Relaxed structures from a DFT study of interstitial O near the interface of SiO2 on the polar faces of GaN

They can include metastable forms and reference structures, such as a clean host or a free molecule. Learned potentials proposed many of the starting structures, and made any amorphous part.

A periodic cell (Ga79H6N75O74Si33, charge -1, net moment 1 μB), relaxed in r2SCAN:
267
Lattice="11.4786 0 0 -0.4415 11.4701 0 0.483 -0.349 25.1699" pbc="T T T"
N 2.295 8.876 0.43
N 8.457 7.234 0.503
N 4.592 11.14 0.591
N 9.376 4.213 0.691
N 6.246 4.911 0.737
N 3.218 5.762 0.712
N 0.112 6.508 0.71
N 5.409 8.039 0.68
N 1.885 0.491 0.841
N 1.007 3.502 0.841
N 10.707 9.594 0.817
N 7.719 10.379 0.823
N 10.31 1.219 0.896
N 7.192 1.955 0.884
N 4.106 2.756 0.957
Ga 4.069 9.376 1.216
Ga 3.719 0.915 1.343
Ga 8.011 5.463 1.268
Ga 1.874 7.089 1.265
Ga 10.251 7.766 1.254
Ga 7.196 8.577 1.324
Ga 1.024 10.12 1.321
Ga 6.757 0.142 1.376
Ga 8.971 2.463 1.432
Ga 2.759 4.028 1.441
Ga 11.116 4.769 1.362
Ga 4.993 6.231 1.373
Ga 0.56 1.738 1.494
Ga 5.877 3.217 1.522
Ga 9.45 10.918 1.485
N 1.893 7.077 3.239
N 10.246 7.808 3.234
N 4.088 9.349 3.211
N 6.748 0.155 3.33
N 3.68 0.926 3.317
N 11.141 4.758 3.312
N 8.055 5.53 3.251
N 4.981 6.287 3.309
N 7.185 8.568 3.269
N 1.02 10.103 3.275
N 0.58 1.716 3.407
N 8.946 2.475 3.377
N 5.866 3.226 3.43
N 2.763 4.013 3.369
N 9.411 10.88 3.403
Ga 0.115 6.556 3.906
Ga 8.503 7.295 3.939
Ga 5.41 8.081 3.925
Ga 2.346 8.842 3.93
Ga 10.736 9.573 3.943
Ga 1.912 0.416 3.954
Ga 10.284 1.207 4.013
Ga 7.187 1.933 4.009
Ga 4.083 2.714 4.004
Ga 0.993 3.512 4.003
Ga 9.373 4.276 3.969
Ga 6.312 5.031 3.986
Ga 3.21 5.807 3.959
Ga 7.628 10.349 3.965
Ga 4.541 11.113 3.957
N 1.901 0.426 5.894
N 10.283 1.205 5.946
N 7.173 1.949 5.94
N 4.081 2.73 5.947
N 0.992 3.504 5.928
N 9.374 4.285 5.913
N 6.302 5.038 5.927
N 3.221 5.804 5.902
N 0.124 6.558 5.866
N 8.503 7.313 5.894
N 5.424 8.08 5.89
N 2.352 8.848 5.884
N 10.743 9.593 5.886
N 7.624 10.357 5.909
N 4.545 11.123 5.915
Ga 8.939 2.49 6.539
Ga 1.887 7.067 6.537
Ga 10.272 7.822 6.544
Ga 1.025 10.121 6.543
Ga 9.403 10.863 6.524
Ga 6.754 0.163 6.577
Ga 3.654 0.929 6.557
Ga 0.591 1.706 6.557
Ga 5.862 3.252 6.567
Ga 2.751 4.029 6.56
Ga 11.149 4.781 6.556
Ga 8.053 5.547 6.601
Ga 4.98 6.305 6.587
Ga 7.186 8.582 6.576
Ga 4.112 9.342 6.574
N 6.765 0.174 8.53
N 3.656 0.94 8.501
N 0.604 1.697 8.5
N 8.922 2.495 8.458
N 5.857 3.266 8.509
N 2.727 4.042 8.49
N 11.149 4.774 8.494
N 4.982 6.302 8.548
N 1.893 7.069 8.47
N 10.264 7.84 8.482
N 7.191 8.594 8.532
N 4.128 9.345 8.537
N 1.044 10.141 8.485
N 9.411 10.867 8.451
N 8.037 5.548 8.553
Ga 10.264 1.211 9.017
Ga 7.175 1.983 9.149
Ga 4.061 2.766 9.069
Ga 9.382 4.258 9.142
Ga 0.122 6.575 9.125
Ga 2.326 8.835 9.134
Ga 10.761 9.623 9.121
Ga 4.548 11.159 9.137
Ga 1.914 0.431 9.214
Ga 0.98 3.488 9.175
Ga 3.2 5.804 9.2
Ga 8.516 7.328 9.212
Ga 5.456 8.06 9.221
Ga 7.678 10.374 9.18
Ga 6.277 5.024 9.26
N 10.225 1.229 10.89
N 4.013 2.799 10.948
N 0.111 6.593 11.029
N 10.837 9.654 11.034
N 7.14 1.987 11.1
N 0.924 3.441 11.145
N 9.37 4.231 11.06
N 3.199 5.791 11.127
N 2.356 8.843 11.068
N 7.746 10.397 11.132
N 4.547 11.176 11.12
N 8.499 7.323 11.158
N 5.463 8.077 11.232
N 1.95 0.454 11.255
N 6.248 4.997 11.279
Ga 4.104 9.367 11.496
Ga 6.809 0.187 11.722
Ga 3.755 1.082 11.733
Ga 0.445 1.605 11.673
Ga 8.939 2.454 11.693
Ga 5.737 3.157 11.733
Ga 11.129 4.818 11.669
Ga 10.309 7.875 11.745
Ga 9.569 10.931 11.667
Ga 2.704 4.012 11.79
Ga 8.079 5.507 11.772
Ga 1.855 7.053 11.864
Ga 7.267 8.64 11.9
Ga 1.069 10.083 11.874
Ga 4.905 6.29 11.96
O 11.024 0.349 13.159
O 4.874 2.053 13.208
H 2.7 3.894 13.309
O 11.128 5.266 13.427
O 10.243 8.617 13.377
O 6.673 -0.044 13.484
O 9.03 2.018 13.462
O 8.43 5.304 13.526
O 1.591 9.85 13.592
O 7.194 8.95 13.694
O 4.806 6.272 13.795
Si 9.884 0.897 14.247
H 10.041 8.078 14.151
Si 9.815 5.311 14.334
Si 7.062 10.398 14.399
O 8.537 11.083 14.691
Si 4.943 2.412 14.813
O 3.145 8.013 14.823
O 6.105 3.568 14.899
Si 2.422 9.463 14.891
O 3.617 10.566 14.965
Si 3.917 6.615 15.098
O 3.48 2.916 15.296
O 2.764 5.468 15.325
O 9.796 6.654 15.305
O 9.877 4.075 15.361
O 10.634 1.549 15.529
O 5.359 1.197 15.785
O 0.917 3.48 15.785
O 6.161 10.311 15.764
Si 2.449 3.997 15.924
O 7.464 5.716 16.035
Si 4.749 11.068 16.003
Si 10.862 3.053 16.1
Si 6.825 4.21 16.206
O 1.557 9.505 16.252
Si 8.641 6.799 16.424
O 4.783 6.741 16.515
O 8.298 8.39 16.613
O 7.851 3.139 16.847
O 10.537 9.828 16.866
O 5.633 4.402 17.297
O 2.683 4.06 17.503
Si 0.544 9.55 17.479
Si 9.059 9.549 17.475
O 4.204 10.753 17.496
O 10.355 3.089 17.663
O 8.14 10.87 17.707
Si 5.292 5.897 17.831
O 9.177 6.348 17.887
Si 8.795 3.065 18.169
O 0.571 8.14 18.308
O 0.983 10.761 18.49
O 6.637 6.38 18.66
Si 2.782 4.824 18.898
O 4.093 5.786 18.911
Si 4.859 -0.249 19.027
Si 8.002 0.178 19.029
O 8.514 1.701 18.971
O 9.395 9.073 18.998
Si 8.158 5.896 19.069
O 6.415 0.123 19.16
O 8.356 4.284 19.165
O 1.482 5.751 19.157
O 4.02 1.117 19.292
Si 1.011 7.236 19.582
O 2.913 3.618 19.947
Si 1.202 -0.187 20.015
O 3.986 9.99 20.012
O 1.665 1.345 20.272
Si 3.138 2.061 20.28
O 2.276 7.958 20.283
Si 9.463 10.009 20.329
O 8.132 10.912 20.364
O 10.682 11.069 20.371
O 8.607 6.579 20.461
O 11.25 7.024 20.629
Si 2.841 9.319 20.95
O 1.625 10.383 21.038
Si 9.802 7.296 21.289
O 9.588 8.892 21.471
O 3.956 2.181 21.666
O 5.35 0.036 22.324
O 3.239 8.928 22.482
Si 4.839 1.475 22.799
O 9.672 6.724 22.827
O 5.747 8.967 23.392
O 4.914 4.469 23.507
O 11.073 4.589 23.533
O 1.104 7.668 23.509
O 6.056 2.243 23.557
O 9.78 2.24 23.606
O 8.362 4.414 23.617
O 2.328 5.069 23.551
O 6.985 6.578 23.65
O 1.127 1.211 23.719
O 7.792 -0.235 23.782
O 4.291 6.916 23.791
Si 2.275 8.718 23.788
O 8.348 8.652 23.795
Ga 5.606 10.705 23.773
O 9.919 10.674 23.805
O 3.707 1.04 23.947
Ga 0.757 5.913 23.924
Si 8.54 7.067 23.933
O 1.635 10.221 23.864
Si 9.792 3.779 24.038
Ga 6.604 4.013 23.962
Ga 10.862 0.912 24.097
Si 3.778 5.396 24.087
Si 5.744 7.571 24.082
Si 8.454 10.186 24.223
Si 2.313 0.297 24.254
H 7.646 1.576 25.028
H 1.502 3.104 24.987
H 11.138 9.363 24.97
H 4.664 2.437 25.112

A periodic cell (Ga79H6N75O74Si33, charge -2), relaxed in r2SCAN:
267
Lattice="11.4786 0 0 -0.4415 11.4701 0 0.483 -0.349 25.1699" pbc="T T T"
N 2.296 8.9 0.427
N 8.459 7.259 0.509
N 4.596 11.166 0.593
N 9.378 4.233 0.688
N 6.248 4.935 0.726
N 3.219 5.786 0.709
N 0.111 6.53 0.71
N 5.412 8.067 0.679
N 1.893 0.517 0.841
N 1.012 3.523 0.84
N 10.713 9.62 0.816
N 7.725 10.406 0.825
N 10.318 1.24 0.893
N 7.199 1.977 0.877
N 4.113 2.778 0.951
Ga 4.071 9.402 1.215
Ga 8.014 5.485 1.265
Ga 1.876 7.114 1.262
Ga 10.255 7.793 1.256
Ga 7.199 8.604 1.328
Ga 1.03 10.146 1.324
Ga 6.762 0.167 1.38
Ga 3.724 0.939 1.351
Ga 8.978 2.482 1.431
Ga 2.766 4.05 1.438
Ga 11.12 4.79 1.36
Ga 4.998 6.256 1.365
Ga 0.566 1.76 1.497
Ga 5.885 3.241 1.514
Ga 9.456 10.942 1.489
N 8.065 5.557 3.243
N 1.903 7.111 3.233
N 10.256 7.841 3.233
N 4.094 9.381 3.207
N 6.758 0.185 3.331
N 3.687 0.953 3.321
N 11.153 4.784 3.308
N 4.993 6.318 3.297
N 7.194 8.602 3.271
N 1.026 10.133 3.276
N 0.59 1.74 3.409
N 8.958 2.497 3.372
N 5.88 3.253 3.42
N 2.776 4.041 3.363
N 9.423 10.909 3.404
Ga 3.223 5.84 3.948
Ga 0.126 6.587 3.9
Ga 8.513 7.324 3.938
Ga 5.416 8.112 3.922
Ga 2.353 8.877 3.934
Ga 1.92 0.442 3.969
Ga 10.294 1.233 4.027
Ga 7.201 1.965 4.014
Ga 4.1 2.742 4.002
Ga 1.007 3.536 4
Ga 9.381 4.299 3.962
Ga 6.321 5.06 3.979
Ga 10.745 9.606 3.956
Ga 7.643 10.383 3.975
Ga 4.553 11.142 3.963
N 1.912 0.45 5.91
N 7.194 1.988 5.94
N 4.108 2.76 5.939
N 1.016 3.529 5.92
N 9.384 4.306 5.897
N 6.315 5.071 5.911
N 3.244 5.844 5.883
N 0.141 6.596 5.852
N 8.515 7.348 5.886
N 5.431 8.119 5.878
N 2.36 8.893 5.884
N 10.755 9.631 5.897
N 7.649 10.403 5.915
N 4.561 11.158 5.916
N 10.3 1.232 5.957
Ga 2.782 4.067 6.539
Ga 11.159 4.811 6.525
Ga 1.91 7.105 6.525
Ga 10.286 7.856 6.545
Ga 6.771 0.206 6.585
Ga 3.67 0.965 6.56
Ga 0.604 1.736 6.575
Ga 8.96 2.518 6.563
Ga 5.888 3.291 6.581
Ga 8.067 5.572 6.591
Ga 5.005 6.341 6.587
Ga 7.192 8.626 6.561
Ga 4.122 9.379 6.581
Ga 1.029 10.149 6.58
Ga 9.425 10.898 6.569
N 11.163 4.801 8.439
N 1.93 7.114 8.445
N 6.782 0.228 8.526
N 3.669 0.984 8.498
N 0.626 1.734 8.518
N 8.955 2.516 8.479
N 5.895 3.313 8.516
N 2.78 4.093 8.454
N 8.06 5.57 8.521
N 5.025 6.346 8.538
N 10.28 7.865 8.475
N 7.189 8.655 8.496
N 4.133 9.392 8.538
N 1.034 10.163 8.538
N 9.445 10.902 8.506
Ga 10.289 1.254 9.092
Ga 4.098 2.814 9.07
Ga 1.026 3.566 9.114
Ga 0.157 6.582 9.076
Ga 4.57 11.209 9.137
Ga 1.941 0.46 9.221
Ga 7.204 2.028 9.188
Ga 9.407 4.296 9.16
Ga 3.244 5.853 9.183
Ga 8.498 7.357 9.159
Ga 5.47 8.107 9.222
Ga 2.344 8.864 9.163
Ga 10.754 9.614 9.21
Ga 7.681 10.42 9.188
Ga 6.325 5.075 9.306
N 4.063 2.851 10.942
N 0.201 6.589 10.942
N 10.302 1.284 10.994
N 1.024 3.553 11.038
N 9.415 4.277 11.043
N 8.427 7.397 11.048
N 7.177 2.04 11.13
N 3.254 5.863 11.092
N 2.37 8.883 11.104
N 7.738 10.468 11.119
N 4.56 11.238 11.092
N 5.46 8.14 11.227
N 10.79 9.582 11.176
N 1.969 0.482 11.299
N 6.303 5.069 11.307
Ga 0.562 1.783 11.505
Ga 4.125 9.441 11.499
Ga 3.799 1.143 11.747
Ga 5.789 3.234 11.745
Ga 11.163 4.875 11.727
Ga 10.274 7.731 11.678
Ga 9.536 10.974 11.729
Ga 6.827 0.253 11.767
Ga 8.966 2.567 11.825
Ga 2.763 4.09 11.759
Ga 1.881 7.064 11.805
Ga 8.225 5.601 11.949
Ga 7.262 8.696 11.851
Ga 1.052 10.099 11.923
Ga 4.946 6.334 11.969
O 9.886 6.54 12.964
O 4.875 2.02 13.194
H 2.775 3.968 13.274
H 1.7 6.926 13.312
O 10.731 -0.051 13.356
O 8.827 1.765 13.448
O 6.07 11.196 13.446
O 11.17 4.51 13.486
O 8.356 4.782 13.582
O 1.376 9.647 13.646
O 7.354 8.908 13.665
O 4.737 6.348 13.801
Si 9.848 5.264 14.208
Si 9.704 0.747 14.347
Si 6.945 10.273 14.44
Si 4.9 2.353 14.809
O 6.035 3.518 14.917
Si 2.285 9.399 14.935
O 3.413 10.579 14.926
O 3.093 7.999 15
O 8.261 11.083 14.973
Si 3.867 6.579 15.145
O 3.423 2.828 15.27
O 2.743 5.392 15.331
O 9.817 6.54 15.345
O 10.542 1.521 15.495
O 9.852 4.13 15.477
O 5.326 1.098 15.733
O 5.921 10.08 15.706
O 0.894 3.368 15.872
Si 2.407 3.917 15.93
Si 4.601 10.985 15.954
Si 10.792 3.023 16.092
O 7.425 5.658 16.065
Si 6.818 4.145 16.199
O 1.436 9.505 16.296
Si 8.667 6.687 16.418
O 4.745 6.649 16.557
O 8.249 8.277 16.623
O 7.807 3.036 16.836
O 10.42 9.826 16.902
O 5.634 4.316 17.32
O 2.722 3.992 17.5
Si 0.421 9.546 17.514
Si 8.942 9.466 17.477
O 4.072 10.728 17.467
O 10.309 2.952 17.683
O 7.961 10.74 17.731
Si 5.275 5.799 17.859
O 9.151 6.28 17.925
Si 8.751 2.965 18.158
O 0.483 8.141 18.349
O 0.868 10.76 18.521
O 6.602 6.294 18.712
Si 2.737 4.77 18.886
Si 4.733 -0.263 18.991
Si 7.878 0.098 19.036
O 8.428 1.605 18.971
O 4.076 5.687 18.953
O 9.31 9.016 19.008
O 1.442 5.726 19.083
Si 8.13 5.803 19.079
O 6.287 0.088 19.169
O 8.314 4.187 19.162
O 3.9 1.109 19.253
Si 0.961 7.189 19.567
O 2.752 3.574 19.963
O 3.847 9.997 19.996
Si 1.087 -0.239 20.059
Si 3.049 2.029 20.288
O 2.244 7.878 20.279
Si 9.36 9.956 20.329
O 1.604 1.264 20.381
O 8.007 10.828 20.376
O 10.558 11.047 20.396
O 8.585 6.472 20.49
O 11.226 6.961 20.644
Si 2.746 9.267 20.935
O 1.468 10.252 21.049
Si 9.768 7.238 21.282
O 9.53 8.832 21.463
O 3.946 2.176 21.629
O 5.333 0.044 22.327
O 3.204 8.911 22.462
Si 4.831 1.494 22.776
O 9.667 6.718 22.847
O 5.734 8.991 23.392
O 6.054 2.263 23.524
O 4.903 4.48 23.509
O 11.08 4.594 23.535
O 2.322 5.108 23.548
O 1.072 7.703 23.533
O 9.778 2.252 23.61
O 8.359 4.419 23.615
O 1.127 1.236 23.724
O 6.985 6.598 23.655
O 7.793 -0.215 23.782
O 4.297 6.934 23.791
Si 2.261 8.739 23.785
O 8.341 8.672 23.804
Ga 5.605 10.73 23.773
O 9.92 10.689 23.801
O 3.703 1.085 23.94
Ga 6.599 4.027 23.949
Ga 0.743 5.939 23.92
Si 8.539 7.088 23.94
O 1.653 10.254 23.861
Si 9.791 3.793 24.036
Ga 10.864 0.927 24.094
Si 3.775 5.42 24.085
Si 5.746 7.595 24.081
Si 8.454 10.207 24.224
Si 2.32 0.329 24.255
H 7.659 1.594 25.021
H 1.504 3.123 24.986
H 11.143 9.387 24.969
H 4.662 2.451 25.106

A periodic cell (Ga79H6N75O74Si33), relaxed in r2SCAN:
267
Lattice="11.4786 0 0 -0.4415 11.4701 0 0.483 -0.349 25.1699" pbc="T T T"
N 2.269 8.873 0.448
N 8.432 7.23 0.499
N 4.564 11.133 0.607
N 9.347 4.209 0.706
N 3.191 5.759 0.726
N 0.087 6.505 0.724
N 5.381 8.032 0.694
N 6.216 4.907 0.753
N 10.679 9.589 0.83
N 7.69 10.369 0.831
N 1.856 0.485 0.856
N 10.28 1.214 0.911
N 7.161 1.949 0.901
N 0.978 3.496 0.855
N 4.077 2.75 0.973
Ga 4.043 9.37 1.228
Ga 7.981 5.463 1.269
Ga 1.848 7.086 1.276
Ga 10.22 7.761 1.256
Ga 7.168 8.568 1.327
Ga 0.995 10.115 1.331
Ga 6.729 0.133 1.385
Ga 3.689 0.909 1.351
Ga 8.94 2.457 1.438
Ga 2.73 4.023 1.447
Ga 11.088 4.765 1.369
Ga 4.965 6.227 1.385
Ga 0.531 1.73 1.503
Ga 5.847 3.213 1.535
Ga 9.418 10.912 1.492
N 10.212 7.802 3.246
N 4.056 9.341 3.23
N 6.715 0.145 3.345
N 3.648 0.919 3.333
N 11.108 4.75 3.326
N 8.018 5.526 3.261
N 4.948 6.283 3.327
N 1.862 7.071 3.257
N 7.15 8.561 3.282
N 0.987 10.095 3.289
N 0.548 1.705 3.421
N 8.91 2.465 3.389
N 5.832 3.222 3.448
N 2.733 4.007 3.379
N 9.376 10.87 3.416
Ga 0.082 6.551 3.909
Ga 8.468 7.289 3.943
Ga 5.378 8.074 3.94
Ga 2.313 8.838 3.94
Ga 10.703 9.567 3.947
Ga 1.881 0.406 3.963
Ga 10.249 1.198 4.016
Ga 7.15 1.925 4.013
Ga 4.048 2.708 4.013
Ga 0.965 3.502 4
Ga 9.332 4.269 3.963
Ga 6.277 5.027 3.998
Ga 3.179 5.799 3.965
Ga 7.595 10.339 3.976
Ga 4.508 11.105 3.966
N 1.866 0.41 5.912
N 7.128 1.938 5.949
N 0.966 3.489 5.929
N 9.322 4.274 5.912
N 3.187 5.794 5.915
N 0.086 6.55 5.882
N 8.464 7.307 5.906
N 5.386 8.07 5.921
N 2.315 8.845 5.904
N 10.708 9.586 5.899
N 7.587 10.344 5.933
N 4.506 11.112 5.932
N 10.243 1.192 5.957
N 4.042 2.724 5.965
N 6.26 5.034 5.951
Ga 0.554 1.693 6.548
Ga 8.894 2.477 6.531
Ga 11.104 4.753 6.517
Ga 1.859 7.06 6.53
Ga 10.229 7.82 6.538
Ga 9.368 10.85 6.534
Ga 6.713 0.154 6.582
Ga 3.619 0.922 6.565
Ga 5.823 3.243 6.575
Ga 2.716 4.024 6.571
Ga 8.014 5.544 6.606
Ga 4.936 6.296 6.61
Ga 7.149 8.569 6.593
Ga 4.074 9.337 6.588
Ga 0.983 10.11 6.56
N 11.095 4.722 8.448
N 6.72 0.163 8.543
N 3.619 0.936 8.516
N 0.564 1.681 8.492
N 8.87 2.475 8.453
N 5.815 3.259 8.526
N 2.689 4.046 8.517
N 1.863 7.065 8.473
N 10.222 7.836 8.491
N 0.992 10.127 8.524
N 9.378 10.847 8.477
N 7.995 5.552 8.574
N 4.925 6.293 8.594
N 7.156 8.574 8.568
N 4.083 9.339 8.569
Ga 10.224 1.206 8.999
Ga 0.075 6.518 9.002
Ga 4.02 2.761 9.088
Ga 9.329 4.237 9.116
Ga 2.284 8.83 9.142
Ga 1.875 0.43 9.212
Ga 7.13 1.971 9.157
Ga 0.939 3.467 9.155
Ga 3.143 5.803 9.24
Ga 8.493 7.319 9.241
Ga 5.414 8.056 9.242
Ga 10.715 9.605 9.161
Ga 7.63 10.367 9.179
Ga 4.506 11.156 9.155
Ga 6.235 5.014 9.268
N 10.186 1.232 10.875
N 0.066 6.474 10.871
N 3.967 2.809 10.975
N 9.306 4.211 11.032
N 7.093 1.976 11.114
N 0.886 3.411 11.128
N 2.3 8.829 11.106
N 10.774 9.616 11.149
N 7.696 10.393 11.13
N 4.496 11.168 11.147
N 1.91 0.449 11.231
N 3.094 5.832 11.235
N 8.533 7.325 11.249
N 6.197 5.001 11.288
N 5.432 8.081 11.269
Ga 4.059 9.365 11.534
Ga 11.067 4.751 11.608
Ga 9.498 10.965 11.634
Ga 6.758 0.181 11.742
Ga 0.411 1.59 11.668
Ga 8.891 2.446 11.689
Ga 1.684 7.088 11.701
Ga 10.394 7.784 11.686
Ga 3.706 1.08 11.753
Ga 5.697 3.151 11.759
Ga 2.638 3.989 11.822
Ga 8.035 5.481 11.785
Ga 7.24 8.646 11.917
Ga 1.048 10.117 11.935
Ga 4.871 6.294 11.982
O 0.37 7.837 13.043
O 11.042 0.362 13.133
O 4.865 2.039 13.224
H 2.598 3.834 13.338
O 11.081 5.248 13.358
O 6.708 -0.088 13.501
O 9.056 2.038 13.458
O 8.391 5.199 13.52
O 1.767 10.165 13.598
O 7.359 8.955 13.71
O 4.826 6.286 13.807
H 0.228 7.319 13.848
Si 9.928 0.932 14.241
Si 9.785 5.293 14.304
Si 7.144 10.399 14.423
O 3.038 7.989 14.613
O 8.62 11.092 14.671
Si 4.967 2.417 14.829
O 6.129 3.577 14.869
Si 2.491 9.514 14.869
O 3.796 10.447 15.022
Si 3.885 6.655 15.064
O 9.794 6.701 15.174
O 3.517 2.947 15.321
O 2.747 5.494 15.282
O 9.915 4.109 15.37
O 10.677 1.583 15.515
O 5.389 1.195 15.789
O 0.946 3.503 15.794
O 6.291 10.343 15.812
Si 2.474 4.028 15.931
O 7.477 5.799 15.961
Si 10.892 3.082 16.111
Si 4.859 11.064 16.056
Si 6.838 4.291 16.153
O 1.612 9.489 16.218
Si 8.678 6.872 16.341
O 4.722 6.862 16.481
O 8.377 8.467 16.566
O 7.855 3.231 16.826
O 10.62 9.872 16.866
O 5.619 4.52 17.204
O 2.706 4.146 17.5
Si 0.621 9.559 17.476
Si 9.133 9.603 17.468
O 4.293 10.761 17.536
O 10.363 3.122 17.659
O 8.238 10.941 17.707
Si 5.297 6.005 17.777
O 9.206 6.394 17.802
Si 8.796 3.137 18.152
O 0.627 8.141 18.288
O 1.097 10.756 18.481
O 6.665 6.478 18.569
Si 2.841 4.88 18.908
O 4.13 5.873 18.886
Si 8.076 0.23 19.033
O 8.504 1.778 18.955
Si 8.18 5.98 18.999
O 9.447 9.109 18.987
Si 4.939 -0.248 19.074
O 8.364 4.369 19.129
O 6.496 0.112 19.19
O 1.534 5.779 19.216
O 4.108 1.123 19.334
Si 1.037 7.267 19.601
O 3.041 3.655 19.922
Si 1.289 -0.142 19.99
O 4.063 9.981 20.043
O 1.711 1.41 20.19
Si 3.198 2.094 20.272
O 2.27 8.028 20.31
Si 9.535 10.046 20.321
O 10.776 11.078 20.34
O 8.615 6.667 20.391
O 8.235 10.989 20.364
O 11.255 7.051 20.618
Si 2.886 9.365 20.981
O 1.73 10.495 21.054
Si 9.804 7.333 21.27
O 9.628 8.932 21.469
O 3.937 2.198 21.7
O 5.335 0.043 22.335
O 3.239 8.952 22.518
Si 4.817 1.476 22.824
O 9.632 6.728 22.791
O 5.733 8.966 23.411
O 4.893 4.471 23.518
O 11.041 4.6 23.55
O 1.095 7.66 23.513
O 6.029 2.24 23.593
O 9.754 2.243 23.62
O 8.336 4.423 23.636
O 2.304 5.056 23.566
O 1.102 1.213 23.736
O 6.958 6.577 23.655
O 7.767 -0.234 23.799
O 4.261 6.916 23.804
Si 2.254 8.718 23.803
O 8.335 8.651 23.789
Ga 5.582 10.703 23.784
O 9.896 10.675 23.821
Ga 0.74 5.91 23.934
Si 8.516 7.063 23.919
O 1.593 10.212 23.881
O 3.684 1.023 23.965
Ga 6.579 4.013 23.975
Ga 10.835 0.914 24.107
Si 9.765 3.782 24.051
Si 3.754 5.393 24.098
Si 5.717 7.567 24.092
Si 8.429 10.182 24.228
Si 2.283 0.29 24.264
H 7.609 1.571 25.045
H 1.473 3.095 25.001
H 11.11 9.362 24.983
H 4.642 2.431 25.128
